We ran HSE06 on interstitial O near the interface of amorphous HfO2 on amorphous SiO2 (3.4 Å into the amorphous HfO2 from interface 2, bonded to 2 O at charge +2, bonded to 4 Hf at charge -2) (remark: one site in one model; a metastable level; the glass itself may hold the carrier; its depth differs with its charge; this method missed its lab check; includes rebonding) and found that its vertical level above valence band of amorphous HfO2 (charge +1 to 0) is 2.74 eV, its relaxation energy after the vertical transition (charge +1 to 0) is 2.64 eV and its mass-weighted displacement ΔQ between the charge states (+1/0) is 15.8 amu^½ Å.